Compound	Space group	System	Method	Result
B2 VRu	Pm-3m	Sb substituting for V, 1 in 16	r2SCAN meta-GGA	near-Fermi-level density of states (DOS, window half-width ≈ 0.4 eV) 0.991 states/eV per atom; DOS spin polarization near EF 60.37 %; total magnetization of the cell 12.27 μ_B; maximum site-projected spin moment 1.169 μ_B
Sc2Ir5B4	Fmmm	-	rMS-RPBEl	near-Fermi-level density of states (DOS, window half-width ≈ 0.4 eV) 0.286 states/eV per atom
GdLuTi4Ir4	Cmmm	-	HSE06 hybrid DFT	near-Fermi-level density of states (DOS, window half-width ≈ 0.4 eV) 0.592 states/eV per atom; DOS spin polarization near EF 3.32 %; maximum site-projected spin moment 7.355 μ_B; formation energy referenced to the I4/mmm phases of GdTi2Ir2 and LuTi2Ir2 1.472 meV atom⁻¹
LaNi2Al3	P6/mmm	neutral La vacancy, 36-atom cell	DFT (PBEsol)	near-Fermi-level density of states (DOS, window half-width ≈ 0.4 eV) 0.675 states/eV per atom